Calculated properties

| Formula | Case | Functional | Result |
|---|---|---|---|
| gaseous CrCl3 | - | PBE0-D3(BJ) | interatomic distance between the central chromium atom and the chlorine atom of the ligand 2.120 Å; central Cr atomic charge from intrinsic atomic orbitals 1.19 e; Bader charge of the central Cr atom 1.55 e |
| an intermediate of the gas-phase insertion CrO2Cl2 + SiH2 → CrO2(SiH2Cl)Cl | singlet, with both the old and the new bonds | ωB97X-D3(BJ) | distance between the Cr and Cl atoms whose bond is broken in the reaction 2.34 Å; Mayer bond order of the reaction's scissile Cr–Cl bond 0.62; separation of the chromium and silicon atoms between which the reaction forms a bond 2.61 Å; chromium-silicon bond order from Mayer analysis for the bond that the reaction forms 0.55; separation of the silicon and chlorine atoms between which the reaction forms a bond 2.22 Å; silicon-chlorine bond order from Mayer analysis for the bond that the reaction forms 0.74 |